Crystal & Space group & Theory & Magnetization M [μB/atom] \\
\hline
VCoIrGa & F-43m & DFT-r2SCAN & 0.50 \\
Mn3CoSi4 & R3 & DFT-r2SCAN & 0.78 \\
Cs2MnRhS4 & C2/c & r²SCAN+rVV10 & 0.00 \\
Ti6FeGa2 & P-62m & DFT-r2SCAN & 0.14 \\